## PdAu2Ga3 [Pmc21]
DFT (r2SCAN) results
states at the Fermi level: 0.21 per eV per atom

## Y2ScGe2 [Immm]
DFT (r2SCAN) results
states at the Fermi level: 0.42 per eV per atom

## LiMgPd2In2 [P-3m1]
DFT (r2SCAN) results
states at the Fermi level: 0.25 per eV per atom

## Ir2CuGe [Fm-3m]
DFT (r2SCAN) results
states at the Fermi level: 0.30 per eV per atom

## Fe3Ni12Ge [P4/mmm]
DFT (r2SCAN) results
states at the Fermi level: 0.59 per eV per atom

## Ag6Sn [R-3m]
DFT (r2SCAN) results
states at the Fermi level: 0.25 per eV per atom

## La2Mg3Ni2Zn [Cm]
DFT (r2SCAN) results
states at the Fermi level: 0.56 per eV per atom

## AgZnGa2 [P4/mmm]
DFT (r2SCAN) results
states at the Fermi level: 0.30 per eV per atom

## Ag3Au [Pmmn]
DFT (r2SCAN) results
states at the Fermi level: 0.26 per eV per atom

## YCuSn2 [P4/nmm]
DFT (r2SCAN) results
states at the Fermi level: 0.45 per eV per atom

## ScCuGa5 [P4/mmm]
DFT (r2SCAN) results
states at the Fermi level: 0.35 per eV per atom

## Ca2RhIrZn [Imm2]
DFT (r2SCAN) results
states at the Fermi level: 0.47 per eV per atom